First-principles data

La2GaTe [Cmcm], (001) surface, 17.4 Å film by DFT-PBEsol => density of states within about 0.2 eV of the Fermi level 0.840 states/eV per atom
Pt<sub>5</sub>Au<sub>4</sub>(100) surface [I4/mmm, no. 139], 8.5 Å thick layer by DFT (LDA) => density of states within about 0.2 eV of the Fermi level 1.202 states/eV per atom
LaRuIn<sub>4</sub>, (001) slab, ≈15-Å-thick layer, indices in the ordered crystal's lattice basis by DFT-r2SCAN (remark: doubtful: the average over energy may be far from the value at the Fermi level itself, and can even change the other way) => density of states within about 0.2 eV of the Fermi level 0.469 states/eV per atom
HfZr<sub>2</sub>(10-10) surface [P6/mmm, no. 191], 8.6 Å thick layer by r2SCAN+D3(BJ)-ATM => density of states within about 0.2 eV of the Fermi level 1.170 states/eV per atom
Y<sub>2</sub>CuAl<sub>3</sub>(10-10) surface [P6<sub>3</sub>/mmc, no. 194], 14.3 Å thick layer by DFT-r2SCAN => density of states within about 0.2 eV of the Fermi level 0.648 states/eV per atom
Ta2MnFe [P4/mmm] by r2SCAN-L => density of states within about 0.2 eV of the Fermi level 0.629 states/eV per atom, mean Fermi velocity 3.580 10⁵ m/s, spin polarisation near the Fermi level 59.71 %, largest spin moment on one atom 1.208 μB
Ba2EuReO6 [Fm-3m] by DFT-r2SCAN (remark: not the ground state) => density of states within about 0.2 eV of the Fermi level 0.551 states/eV per atom, spin polarisation near the Fermi level 96.66 %, largest spin moment on one atom 6.204 μB
Mg<sub>3</sub>Rh<sub>2</sub>Cu [P4/mmm, no. 123] by optB88-vdW => density of states within about 0.2 eV of the Fermi level 0.334 states/eV per atom
CuGe [P6<sub>3</sub>/mmc, no. 194] by mBEEF => density of states within about 0.2 eV of the Fermi level 0.331 states/eV per atom, mean Fermi velocity 11.28 10⁵ m/s
RuPdGa<sub>2</sub>, (110) slab, ≈9 Å thick, Ga → Al substitution at the outermost Ga sites by DFT-r2SCAN => density of states within about 0.2 eV of the Fermi level 0.407 states/eV per atom
RhAuCu2 [P4/mmm], (110) surface, 3.9 Å film by DFT-PBEsol => density of states within about 0.2 eV of the Fermi level 1.574 states/eV per atom
Ni<sub>7</sub>Al<sub>3</sub> [C2/m, no. 12] by r2SCAN+rVV10 => density of states within about 0.2 eV of the Fermi level 0.739 states/eV per atom
ScZrSi(100) surface [P4/nmm, no. 129], 12.0 Å thick layer by SOGGA => density of states within about 0.2 eV of the Fermi level 1.007 states/eV per atom
La<sub>3</sub>Pd<sub>2</sub>CuAl<sub>3</sub>(10-10) surface [P-62m, no. 189], 12.5 Å thick layer by r2SCAN+SOC => density of states within about 0.2 eV of the Fermi level 0.650 states/eV per atom
AuCu<sub>5</sub>, (10-10) slab, ~12 Å thick ({11-20} of the parent hexagonal lattice), outermost Cu replaced by Ni by DFT-r2SCAN => density of states within about 0.2 eV of the Fermi level 0.572 states/eV per atom, spin polarisation near the Fermi level -41.63 %, largest spin moment on one atom 0.871 μB
HfTaVC<sub>2</sub> [R3m, no. 160] by vdW-DF3-opt1 => density of states within about 0.2 eV of the Fermi level 0.466 states/eV per atom